Within HSE06, PbSiO$_{3}$ (Pm$\bar{3}$m) is found to have a calculated smallest direct gap of 4.266 eV.
SnGe$_{5}$C$_{2}$ (Cmm2) was studied in LAK, where its calculated band gap equals 0.00 eV.